First-principles data

Compound & Symmetry & System & Functional & Remark & Result \\
\hline
an O vacancy near the interface of amorphous Al2O3 on amorphous In3GaZn2O8 & - & 3.2 Å into the amorphous Al2O3 from interface 1, at a site bonded to 3 Al, Fermi level at the VBM of amorphous In3GaZn2O8, against O2 molecules & HSE & one site in one model; not checked against measurements & formation energy for a defect charge of +1 2.87 eV; formation energy for a defect charge of 0 5.55 eV \\
amorphous oxide of In and Zn in the atomic ratio 1:3 & - & O atom (of those within 4 Å) whose 1s level changes most at an O vacancy (charge 0) & LAK with a full core hole on r2SCAN geometries & such values missed their lab check; a learned potential made the glass; most sites may ionize in a larger cell; some sites aren't minima in HSE06; some sites include a lasting rearrangement of the glass & intensity-weighted mean energy of the O K-edge absorption from 528 to 548 eV, averaged over the 8 sites bonded to 1 indium and 3 zinc atoms, with 1 eV broadening and calibration to the measured peak of ZnO 538.39 eV; O K-edge XAS centroid (528–548 eV, 1 eV broadening, calibrated to the measured ZnO peak, averaged over the 3 O sites bonded to 4 Zn) 538.42 eV; ΔE$_{onset}$ at the O K absorption edge (same atom, with defect minus without), mean over 16 sites -0.31 eV; defect-induced shift of the O K-edge XAS onset for the same atom (lowest of 16 sites) -0.94 eV; highest value over 16 sites of the oxygen K-edge X-ray absorption onset shift, referenced to the same atom without the defect 0.01 eV; 1σ scatter of the energy shift of the O K-edge XAS onset over 16 sites 0.25 eV \\
elementary step SiCl$_2$OCH(CH$_2$N(CH$_3$)$_2$)(CH$_3$)* → SiClOCH(CH$_2$N(CH$_3$)$_2$)(CH$_3$)* + Cl* on the nickel-terminated (100) surface of δ-Ni$_2$Si (lattice parameters b < a < c) & - & - & harmonic transition-state theory on RPBE//rev-vdW-DF2 & - & base-10 logarithm of the forward reaction rate constant in s⁻¹ at 200 °C 10.0; base-10 logarithm of the forward reaction rate constant in s⁻¹ at 300 °C 10.5; base-10 logarithm of the forward reaction rate constant in s⁻¹ at 400 °C 10.8; base-10 logarithm of the per-site reverse rate constant in s⁻¹ at 300 °C and unit coverages 8.5 \\
gas-phase reaction [ZnBr2]2 → 2 ZnBr2 & - & - & CCSD(T)//PBE0-D3(BJ) & not checked against measurements & dissociation enthalpy ΔH at 298 K 84.2 kJ mol⁻¹ \\
H$_2$* + O* → OH* + H* on Mo$_3$Si (110), Si-terminated surface & - & - & rev-vdW-DF2 & not checked against measurements & reaction energy with each species adsorbed separately 0.16 eV \\
AlRh & Pm-3m, no. 221 & (110) surface, topmost Al site, optimized 1×1 slab, 16.8 Å thick, cut between layers with spacing d = 2.10 Å, Rh + Al termination at both top and bottom & r²SCAN & - & outward relaxation relative to the bulk-terminated position 0.06 Å; displacement parallel to the surface from the ideal bulk site 0.00 Å; q$_{Bader}$ 1.62 e; shortest Al-Rh interatomic distance 2.583 Å \\
pristine ruthenium (0001) substrate & - & surface Ru atom (bonded to H and 9 Ru, and to Al of the adsorbate; level with the adsorbate-free surface's top heavy atom) beside reacted AlHMe2 (split into CH4Al (on Ru) and CH3 (on Ru)), coverage 0.99 × 10¹⁴ cm⁻² & r2SCAN+rVV10 & other products may be lower & d(Ru–H) 1.67 Å; smallest bonded Ru–Ru distance 2.61 Å; maximum bond distance r$_{max}$(Ru–Ru) 2.81 Å; interatomic distance of the Ru-Al bond (substrate to adsorbate) 2.51 Å \\
glassy InGaZnO$_4$ & - & In atom (bonded to 6 O; 2.49 Å from the defect) at interstitial H (charge -1; as H on metal; nearest metals Ga at 1.6 Å, In at 2.5 Å, In at 2.8 Å, In at 3.1 Å and Ga at 3.2 Å) & HSE06 on r2SCAN geometries & such values missed their lab check, which had only other elements; a learned potential made the glass; usually not the lowest form at this charge & ¹¹⁵In nuclear quadrupole coupling constant (C_Q) -217 MHz \\
fcc Cu(111) with one adsorbed Cl atom per cell & - & 89 Å² surface cell & PBEsol + Boltzmann transport & the same calculation in r2SCAN missed its lab check & complement of the specularity parameter, 1 - p (0 for specular scattering) 0.333; (ρ$_{film}$ − ρ$_0$)·t/2 for a thick film with two identical surfaces 3.85 μΩ cm nm; effective diffuse-scattering area per defect 11.8 Å²; increase in ρt over the clean surface, normalized to 1 defect per nm² 1.36 μΩ cm nm \\
germanium–tin neutral-atom pair in isolation & - & lowest-lying state found, measured from the free-atom dissociation limit & scalar-relativistic Hartree-Fock & not checked against measurements & interaction energy at a separation of 0.3 Å 9726.0 eV; interaction energy at a separation of 0.35 Å 6546.5 eV; interaction energy at a separation of 0.4 Å 4625.4 eV; interaction energy at a separation of 0.45 Å 3277.2 eV; interaction energy at a separation of 0.5 Å 2336.8 eV; interaction energy at a separation of 0.6 Å 1287.8 eV \\
amorphous Al$_2$O$_3$/bixbyite In$_2$O$_3$(001) heterostructure containing a near-interface Sn_In center with extra H & - & in bixbyite In$_2$O$_3$, 0.9 Å from interface 1 & r²SCAN & one site in one model; not checked against measurements & ΔE$_{pass}$ (vs. molecular H$_2$, E$_F$ at bixbyite In$_2$O$_3$ midgap, negative if exothermic) -1.18 eV \\
an adlayer of atomic Br on Al-terminated γ-TiAl(110) & - & 1.37 nm² cell & r2SCAN+rVV10//rev-vdW-DF2 & not checked against measurements; the slab's lower magnetic state isn't used & integral formation energy per adsorbate at 0.7 nm⁻², referred to gaseous Br$_2$ -1.99 eV; integral formation energy per adsorbate at 2.9 nm⁻², referred to gaseous Br$_2$ -2.01 eV \\
the transition state of the gas-phase silylation MoH2Cp2 + Si2H6 → MoH(SiH3)Cp2 + SiH4 & - & singlet path & ωB97X-D3(BJ) & - & incipient Si–H bond distance 2.23 Å; Mayer bond order between the bond-forming Si and H atoms 0.18 \\
bare W(110) & - & bis(cyclopentadienyl)dihydridomolybdenum adsorbed on a full inhibitor layer of bis(dimethylamino)dimethylsilane (bound by SiMe2(NMe2)2 → SiC4H12N* + C2H6N*; 1.3 per nm²), 1.48 nm² cell, gas at 10 Pa & transition-state theory on optB88-vdW//r2SCAN+rVV10 & not checked against measurements; with estimated vibrations & common logarithm of the fraction of sites occupied by the intact molecule at equilibrium at 250 °C, disregarding reactions -6.1 \\
loss of O⁻ from CuO$_2$ on gas-phase electron attachment to leave neutral CuO & - & - & ωB97M-V//ωB97X-D3(BJ) & not checked against measurements; the double hybrid and the other functionals disagree; a ground state's spin is unsure & thermodynamic threshold energy at 0 K 1.06 eV \\
binding of Cl⁻ to [InCl$_3$(H$_2$O)$_3$] in water to give [InCl$_4$(H$_2$O)$_2$]⁻ and H$_2$O & - & - & ωB97M-V/C-PCM//B3LYP-D4 with no outer waters & the same calculation in ωB97M-V/SMD missed its lab check & log10 of the complex formation constant at 25 °C 7.0 \\
gas-phase reaction Al(Me-amd)Cl2 → Al(CH3NC(CH3)NCH2)Cl2 + H & - & Me-amd: N,N'-dimethylacetamidinate & CCSD(T)//PBE0-D3(BJ) & not checked against measurements & reaction enthalpy at 298 K 374.6 kJ mol⁻¹ \\
TaSi$_2$ & P6$_2$22, no. 180 & Ru at an interstitial site (Ru$_{i}$) & r²SCAN & - & QTAIM atomic charge q(Ru) -2.52 e; magnetic moment on the Ru atom 0.0 μ_B; Ω$_{rel}$ 21.6 Å³; shortest Ru-Si interatomic distance 2.19 Å; shortest Ru-Ta interatomic distance 2.73 Å \\
bcc Mo(110) / one sheet of graphene / CsCl-type NiAl(110) junction & - & stack given bottom to top, 19:26:12 coincidence cells, strain up to 2.5%, sequential in-plane rotations 5° then 8° of the close-packed rows relative to the layer below, sheet referenced to its zigzag rows & r2SCAN + Landauer transport & this method missed its lab check on sharp joins of pure metals; an idealized interface & resistance–area product (RA) 11.9 fΩ m²; electron reflection coefficient R (mean), bottom Mo side incidence 93.1 %; average reflection probability of electrons arriving from the overlying NiAl 92.5 %; G/A (Landauer) 0.07808 ×10¹⁵ S/m² \\
decomposition of adsorbed Ni(CO)$_2$ to adsorbed Ni(CO) and adsorbed CO on the Ni(111) surface & - & - & optB88-vdW//rev-vdW-DF2 & this method puts whole depositions too far uphill & reaction energy with each species adsorbed separately 0.04 eV \\
SiHMe(OEt)2 adsorbed on hydroxylated α-Al2O3(0001), with 15.3 bridging OH per nm² & - & adsorbed as the whole molecule, 0.73 per square nanometre & r2SCAN+rVV10 & - & E$_{def}$,surf 0.05 eV; E(adsorbate in adsorbed geometry) − E(relaxed free adsorbate) 0.06 eV; E$_{int}$ between the deformed adsorbate and surface -1.17 eV; change in nonlocal dispersion energy on adsorption -0.52 eV \\
bare TiN(100) surface & - & N atom (bonded to N and C, and to Ti of the surface) of intact adsorbed benzotriazole, coverage 0.86 × 10¹⁴ cm⁻² & r2SCAN on r2SCAN+rVV10 geometries & - & Bader charge on N in the ground state -0.79 e; QTAIM charge of N in the presence of the core hole, including the hole's charge -0.90 e; number of electrons gained by the adsorbate on core-hole formation from Bader analysis, which overestimates the charge transfer 0.95 \\
α-cristobalite SiO2(101) with 4.9 F per nm² & - & etch step (*O)SiF3 + CH3F(g) → *OCH3 + SiF4(g) (CH3F breaking the last Si-O back bond; once the site has reacted with 2 HF), 1.63 nm² cell & r2SCAN+rVV10 & this method missed its lab check on barriers & barrier height measured from the adsorbed state 2.81 eV; transition-state energy relative to the separated reactants 2.36 eV; reverse barrier from the adsorbed products 2.84 eV; overall energy barrier, desorption included (largest energy rise from any state to any later state) 2.81 eV \\
bare monoclinic WO3(001) & - & ordered monolayer of the carboxylic acid C12H24O2 (R-COOH → RCOO* + H*, R = undecyl, H* on a surface anion) & r2SCAN+rVV10 on rev-vdW-DF2 geometries & this kind of calculation missed its lab check; at one density or more, protons moved, so the layer isn't quite the equation's product & most favorable packing density by energy per molecule (1.84 or 3.69) 3.69 molecules/nm² \\